| crystal | symmetry | case | method | calculated Eg (direct) [eV] |
|---|---|---|---|---|
| trigonal MoSeTe | P3̄m1 | -2.4% biaxial strain in the (0001) plane | PBE0@PBE | 2.412 |
| rhombohedral ScInO₃ | R32 | +0.8% uniaxial strain along [11-20] | WC | 3.030 |
| tetragonal Ga₂NP | P4̄m2 | - | HSE06 | 0.343 |
| tetragonal Li₃CuO₃ | P4₂/mnm | - | HSE06 | 2.895 |